Computed values

Ca₂O₆SnTa [No. 123], at 2.5 GPa; r2SCAN+rVV10; near-Fermi-level density of states (DOS, window half-width ≈ 0.2 eV): 0.369 states/eV per atom
CMoTi [No. 156], ε_[0001] = -0.5%, uniaxial; TPSS; near-Fermi-level density of states (DOS, window half-width ≈ 0.2 eV): 0.580 states/eV per atom; average electron speed at the Fermi level: 2.108 10⁵ m/s
Se₄SnTi, 2D sheet; PBEsol (remark: doubtful); near-Fermi-level density of states (DOS, window half-width ≈ 0.2 eV): 0.216 states/eV per atom
Zr3TiSi4 [Pm], -3% uniaxial strain along [010], other dimensions held; r²SCAN; near-Fermi-level density of states (DOS, window half-width ≈ 0.2 eV): 0.266 states/eV per atom; energy relative to the unstrained structure: 13.43 meV atom⁻¹; uniaxial stress (tension positive): -8.533 GPa